r²SCAN predicts that Fe2TiO6 in P3 has a net magnetization of 0.00 μB/atom.

r²SCAN gives CoBeB in P3212 a net magnetization of 0.00 μB/atom.

r²SCAN gives LuSCl in Pmmn a net magnetization of 0.00 μB/atom.

r²SCAN+rVV10 gives NaGdBr4 in P-1 (remark: the magnetic order is undecided) a net magnetization of 1.17 μB/atom.

r²SCAN+rVV10 gives EuPtBi in F-43m a net magnetization of 0.00 μB/atom.

r²SCAN gives TaNiIr2 in Pmma a net magnetization of 0.00 μB/atom.

PBE gives YRh2Pb in Fm-3m a net magnetization of 0.00 μB/atom.

r²SCAN+U gives Mn2O(BO3) in P2_1/c a net magnetization of 0.00 μB/atom.

r²SCAN gives RbLiSb2O6 in P-31m a net magnetization of 0.00 μB/atom.

r²SCAN predicts that EuPtCd2 in Cmcm has a net magnetization of 0.00 μB/atom.

PBE gives D024 ZrPt3 in P63/mmc a net magnetization of 0.00 μB/atom.

HSE06 predicts that cubic Rb2SiF6 in Fm-3m has a net magnetization of 0.00 μB/atom.

PBE predicts that NaSrP in P-62m has a net magnetization of 0.00 μB/atom.

r²SCAN+rVV10 predicts that Rb2AgBi in Cmcm has a net magnetization of 0.00 μB/atom.

r²SCAN predicts that Ca2CoFeO5 in Pmc2_1 has a net magnetization of 0.00 μB/atom.

HSE06 predicts that CaFeO3 in P21/c has a net magnetization of 0.80 μB/atom.

r²SCAN+rVV10 gives vacancy-ordered double perovskite Rb2TeBr6 in Fm-3m a net magnetization of 0.00 μB/atom.

PBE gives NaScGe2O6 in C2/c a net magnetization of 0.00 μB/atom.

r²SCAN predicts that NiMoO(PO4) in C2/c has a net magnetization of 0.00 μB/atom.

r²SCAN gives LaI in R-3m a net magnetization of 0.46 μB/atom.

r²SCAN predicts that Nd2O2Te in I4/mmm (remark: 4f moments left out) has a net magnetization of 0.00 μB/atom.

r²SCAN+rVV10 predicts that TiSbTe2 in P-3m1 has a net magnetization of 0.00 μB/atom.

r²SCAN predicts that Ni3CoO4 in R-3m has a net magnetization of 0.12 μB/atom.

r²SCAN+U predicts that LiMgFeO3 in Imm2 has a net magnetization of 0.00 μB/atom.

r²SCAN gives Ca2NI in P6_3/mmc a net magnetization of 0.00 μB/atom.

HSE06 gives CoMnF4 in Cmmm a net magnetization of 0.00 μB/atom.

r²SCAN+rVV10 gives Sr3Fe2O5 in Immm a net magnetization of 0.00 μB/atom.

r²SCAN+D4 predicts that As2O3 in Fdd2 has a net magnetization of 0.00 μB/atom.

r²SCAN+rVV10 predicts that Cs2GeI4 in Fmm2 has a net magnetization of 0.00 μB/atom.

PBE predicts that HfFeH8 in I-4m2 has a net magnetization of 0.00 μB/atom.

r²SCAN gives LiTl2AlF6 in Fm-3m a net magnetization of 0.00 μB/atom.

PBE predicts that Cu2Ta3S6 in Cm has a net magnetization of 0.00 μB/atom.